## Ba3ZnP2O [P4/mmm]
MACE-MPA-0 (machine-learned potential) results
remark: without LO-TO splitting
top optical phonon: 438 cm⁻¹

## BrCsI5PbRb [No. 44]
PET-OMAD-S (machine-learned potential) results
remark: without LO-TO splitting
top optical phonon: 131 cm⁻¹

## Ca3GeSe4 [No. 221]
PET-MAD-S 1.6 (machine-learned potential) results
remark: without LO-TO splitting
top optical phonon: 200 cm⁻¹

## Ge3N2O3 [Cmc21]
MACE-MPA-0 (machine-learned potential) results
remark: without LO-TO splitting
top optical phonon: 857 cm⁻¹